First-principles data

* orthorhombic GeSi7 (space group Cmm2, No. 35), at 3 GPa: GFN1-xTB (tight binding) lowest optical phonon frequency at Γ (imaginary shown as negative) 82.02 1/cm
* orthorhombic SnGeO4 (space group Cmmm, No. 65), -1% biaxial strain in the (001) plane: rigid-ion Morse (force field) (remark: without LO-TO splitting) highest Γ-point phonon frequency 941 1/cm
* Al3B5N8 (space group Cm), -2% uniaxial strain along [100]: PBEsol electron effective mass 0.42 m0
* Al4PAs3 (space group P-4m2): PET-MAD-S 1.6 (machine-learned potential) lowest optical phonon frequency at Γ (imaginary shown as negative) 87.05 1/cm
* trigonal BeCd2S2Se (space group P3m1, No. 156): RPBE calculated min. direct gap 1.538 eV
* tetragonal Cd2SbI (space group P4/mmm, No. 123): PET-MAD-S 1.6 (machine-learned potential) atomic volume 29.1 Å³ per atom
* TiNbMo2 (space group Imm2), -2.25% biaxial strain in the (001) plane: PBE N(E) within ~0.2 eV of E_F 0.772 states/eV per atom, E_strained − E_unstrained 16.06 meV per atom, ⟨σ_∥⟩ (tension positive) -7.553 GPa
* trigonal SnSi4C5 (space group P3m1, No. 156): PBE (remark: doubtful: it includes the strain energy of another functional's geometry) heat of formation 0.06 eV atom⁻¹